Computed values

| Compound | Functional | Separation work [J/m^2] | Smallest cross-interface atomic separation [Å] | Contact potential difference Φ(Mg) − Φ(V2AlC) [eV] |
|---|---|---|---|---|
| Mg (0001) [P63/mmc] grown on V2AlC (0001) [P63/mmc] | r²SCAN+rVV10 | 2.71 | 2.68 | -1.02 |